Fe-Mo-Co-B metallic glass (15 at.% Mo, 14 at.% Co and 11 at.% B, balance Fe)
functional: r²SCAN
remark: a learned potential made the glass
mass density: 8.148 g/cm^3
average CN: 12.5
average bond distance: 2.564 Å
formation energy per atom: 0.141 eV per atom

amorphous silicon magnesium aluminum oxide (Si0.4Mg0.36Al0.24O1.52)
functional: r²SCAN
remark: a learned potential made the glass
static dielectric constant: 6.76

amorphous Si50B44K6 oxide
functional: r2SCAN+rVV10
remark: a learned potential made the glass
mass density: 2.095 g/cm^3
E-modulus: 36.3 GPa
mean coordination of the cations: 3.81
average bond distance: 1.696 Å
formation energy per atom: -2.76 eV per atom

amorphous silicon boron sodium oxide (Si0.5B0.44Na0.06O1.69)
functional: r²SCAN
remark: a learned potential made the glass
static dielectric constant: 4.08